compound	space group	method	formation enthalpy [eV atom⁻¹]	experiment
monoclinic GeO2	No. 14	HSE06	-1.66	GeO2 (amorphous): formation enthalpy -540 kJ/mol
Ba8Ca8Mg7SiP16	Pm	LAK	-1.14	-
monoclinic C2 Ca3 O10 U1	No. 15	HSE06	-2.71	-
hexagonal In1 Ni1 Pt2 Te2	No. 194	r2SCAN	-0.35	-